RbK2InBr4 (P2/m, No. 10) by r2SCAN+rVV10 -> C44 14.1 GPa, C55 14.3 GPa, C66 8.8 GPa, C15 -7.7 GPa, C25 7.5 GPa, C35 0.0 GPa
C5H11O6P (P-1) by r2SCAN+rVV10 -> C44 8.0 GPa, C55 8.2 GPa, C66 4.8 GPa, C14 -0.8 GPa, C15 -4.6 GPa, C16 2.2 GPa
Fe(C4H4N8)(SCN)2·2H2O (P-1) by r2SCAN+rVV10 -> C11 44.5 GPa, C12 17.0 GPa, C13 28.1 GPa, C22 41.4 GPa, C23 50.7 GPa, C33 86.7 GPa
tetragonal Nb<sub>2</sub>Ge (P4/nmm) by r²SCAN (remark: elastically unstable) -> C11 197 GPa, C12 228 GPa, C13 105 GPa, C33 361 GPa, C44 58.8 GPa, C66 160 GPa
tetragonal InPS<sub>4</sub> (I-4) by r²SCAN -> C16 1.5 GPa
tetragonal Pd<sub>7</sub>Ga<sub>2</sub>Sn (I4/mmm) by r²SCAN -> C11 202 GPa, C12 134 GPa, C13 126 GPa, C33 209 GPa, C44 46.3 GPa, C66 66.0 GPa
monoclinic Sc<sub>4</sub>CPSe<sub>2</sub> (P2/m) by r²SCAN -> C11 208 GPa, C12 53.2 GPa, C13 58.4 GPa, C22 207 GPa, C23 59.6 GPa, C33 196 GPa
triclinic Ba<sub>4</sub>Ge<sub>2</sub>Te<sub>5</sub>Se<sub>3</sub> (P1) by r2SCAN+rVV10 -> C45 0.0 GPa, C46 0.1 GPa, C56 -2.1 GPa
Ti3BiTe (P21/m) by r²SCAN -> C11 141 GPa, C12 54.2 GPa, C13 34.1 GPa, C22 109 GPa, C23 35.7 GPa, C33 115 GPa
triclinic C<sub>16</sub>H<sub>11</sub>OCl (P1) by r2SCAN+rVV10 -> C24 -1.6 GPa, C25 1.0 GPa, C26 2.1 GPa, C34 -4.1 GPa, C35 4.4 GPa, C36 -1.0 GPa
tetragonal SrPd<sub>2</sub>F<sub>11</sub> (I4/mcm) by r²SCAN -> C11 84.7 GPa, C12 47.8 GPa, C13 33.4 GPa, C33 59.2 GPa, C44 23.3 GPa, C66 27.1 GPa
Hf6RhIn2 (P-62m) by r²SCAN -> C11 186 GPa, C12 103 GPa, C13 82.4 GPa, C33 181 GPa, C44 76.1 GPa
monoclinic Ba<sub>2</sub>SrLaO<sub>4</sub> (P2/m) by r²SCAN -> C44 51.2 GPa, C55 49.6 GPa, C66 49.3 GPa, C15 -6.2 GPa, C25 4.8 GPa, C35 -1.5 GPa
VMo2S4 (C2/c) by r²SCAN -> C44 73.1 GPa, C55 77.5 GPa, C66 71.9 GPa, C15 3.8 GPa, C25 12.4 GPa, C35 3.7 GPa
monoclinic CrWO<sub>4</sub> (P2<sub>1</sub>/c) by r2SCAN+U -> C11 369 GPa, C12 191 GPa, C13 157 GPa, C22 306 GPa, C23 185 GPa, C33 446 GPa
triclinic CaCr<sub>2</sub>F<sub>12</sub> (P-1) by r2SCAN+U+rVV10 -> C45 4.5 GPa, C46 0.4 GPa, C56 -4.2 GPa